Computed values

Ga₂AlIn₃N₆ (P31m, no. 157), [0001] axis strained uniaxially by -1.5%
functional: GFN1-xTB (tight binding)
E_strain: 1.349 meV/atom
uniaxial normal stress (compression negative): -1.911 GPa